Substitutional Ni on the Si site in melt-quenched amorphous Hf–Si–O (16.7 at.% Hf, 16.7 at.% Si and 66.7 at.% O) (mean over sites) was studied in HSE06 (remark: this method failed its lab check; a learned potential made the glass; only 1 of 6 sites gave a value), where its effective U for charge state -1 equals 1.44 eV.

Within r²SCAN+rVV10, triclinic IrMoTe₄ [No. 1] is found to have a shortest Mo–Te distance of 2.59 angstrom and a shortest Ir–Te distance of 2.63 angstrom.

tetragonal Ni₂Pt₉Zn [No. 123] was studied in r²SCAN + SOC, where its orbital moment of Ni for c-axis magnetisation equals 0.022 μB and its orbital contribution to the Ni magnetic moment with spins oriented along the a axis equals 0.024 μB.

Within r2SCAN, CaLaIrO6 [P-31c] is found to have a mean-field ordering temperature of 108 K and a paramagnetic Curie temperature θ_p of 107 K.

Y6AgIn [I4/mmm] was studied in r2SCAN, where its Néel transition temperature equals 488 K, its mean-field ordering temperature equals 632 K, its paramagnetic Curie temperature θ_p equals 170 K and its minimum spin-wave velocity equals 58 km/s.

Within r2SCAN, KLiN2H4S2O6 [P21] is found to have a u_rms(S) along a at 298 K of 0.118 angstrom, an rms displacement of S along the b axis at 298 K of 0.116 angstrom, a S c-axis RMS displacement at 298 K of 0.126 angstrom, a u_rms(O) along a at 298 K of 0.154 angstrom, an rms displacement of O along the b axis at 298 K of 0.152 angstrom and an O c-axis RMS displacement at 298 K of 0.164 angstrom.

The 197Au Mössbauer resonance in monoclinic Sr₅Au₂N₂ [No. 12] was studied in r²SCAN+rVV10, where its Au Mössbauer ΔE_Q equals -1.17 mm/s, its V_zz at the Au nucleus equals -11.0 ×10²¹ V/m² and its EFG asymmetry (Au) equals 0.05.

Within HSE06, triclinic CoP₂O₇ [No. 2] is found to have a maximum magnitude of the atomic-sphere moment μ(Co) of 0.97 μB.

orthorhombic Cu₃GeO₄ [No. 31] was studied in HSE06, where its theoretical bandgap energy equals 0.55 eV.

I4/mmm In(110) on Ia-3 In2O3(100) was studied in r²SCAN+rVV10 (remark: this method failed a lab check: work of separation), where its separation work equals 1.72 J m-2.

Within r²SCAN+rVV10, tetragonal Ga₂AlSb₃ [No. 119] is found to have a Ga c-axis RMS displacement at 298 K of 0.111 angstrom, an rms thermal displacement of Ga atoms normal to the c axis at 298 K of 0.110 angstrom, an Al c-axis RMS displacement at 298 K of 0.108 angstrom, an rms thermal displacement of Al atoms normal to the c axis at 298 K of 0.110 angstrom, a Sb c-axis RMS displacement at 298 K of 0.104 angstrom and an rms thermal displacement of Sb atoms normal to the c axis at 298 K of 0.102 angstrom.

Electrons in the conduction band of orthorhombic SrThBr₆ [No. 51] was studied in HSE06 + SOC, where its maximum S²σ/τ at 300 K equals 3.4 ×10¹⁰ W/(m K² s).